Simulation summary

Formula	System	Theory	Remark	Energy of the transition state less that on the clean surface, both relative to the gas [eV]
reaction Ru(Me-amd)2(CO)2* → Ru(Me-amd)(CO)2* + Me-amd* on Ru(10-15) precovered with 5.9 O per nm²	1.69 nm² cell, Me-amd: N,N'-dimethylacetamidinate	r2SCAN+rVV10//rev-vdW-DF2	the same calculation in rev-vdW-DF2 missed its lab check on clean surfaces' barriers; the layer rearranges into a higher form than its reference, and a lower one may exist; the search may have missed a lower arrangement of the layer; it binds differently on the clean surface	1.66